At the PBEsol level, Zr2RuSi2 (P4/mbm) shows a volume of 16 A^3/atom.
At the PBEsol level, Ag3AuTeSe (R3) (-0.8% biaxial strain in the (0001) plane) shows a volume of 23 A^3/atom.
At the HSE06+D3(BJ) level, ZrTi2Se6 (R-3) shows a volume of 21 A^3/atom.
According to r2SCAN+SOC, CuInPd (#11) has a volume of 16 A^3/atom.
According to r2SCAN, TiW3 (#129) has a volume of 16 A^3/atom.
At the PBEsol level, CuAl6Si2 (#189) shows a volume of 16 A^3/atom.
According to PBEsol, MgZnTe2 (#115) (1/1 superlattice) has a volume of 31 A^3/atom.
According to HSE06, CsCuI2 (#129) has a volume of 40 A^3/atom.
At the SCAN+rVV10 level, PdRh2Zn (#119) shows a volume of 14 A^3/atom.
At the OFR2 level, CaGa2Sb2O7 (#155) shows a volume of 16 A^3/atom.
At the r2SCAN level, strontium nitride (#164) shows a volume of 25 A^3/atom.
According to r2SCAN+D3(BJ), Al2GaP3 (P3m1) has a volume of 20 A^3/atom.
According to r2SCAN+SOC, AlW4 (I4/m) has a volume of 16 A^3/atom.
According to r2SCAN, Zn2Hg2SSe2Te (Pmm2) has a volume of 26 A^3/atom.
According to HSE06+D3(BJ), Mo2SeTe3 (Pm) (+1.5% uniaxial strain along [100]) has a volume of 22 A^3/atom.
At the AM05 level, CaCuP (#194) shows a volume of 18 A^3/atom.
At the PBEsol level, Au6Sb3Te2Se (#8) shows a volume of 23 A^3/atom.
At the PBEsol level, BaMg2N2 (#164) (at 9 GPa) shows a volume of 14 A^3/atom.
According to HSE06, SrRhGe3 (#107) (at 2.5 GPa) has a volume of 19 A^3/atom.
At the r2SCAN+rVV10 level, CdPb3S3Se (#160) shows a volume of 32 A^3/atom.
At the r2SCAN+D3(BJ) level, N2S3O2 (#15) (at 2 GPa) shows a volume of 15 A^3/atom.
According to PBEsol, CaPdSiN (#129) has a volume of 16 A^3/atom.
According to TM, KScSeTe (#160) has a volume of 29 A^3/atom.
According to r2SCAN, Ta2RhAl3 (#194) has a volume of 15 A^3/atom.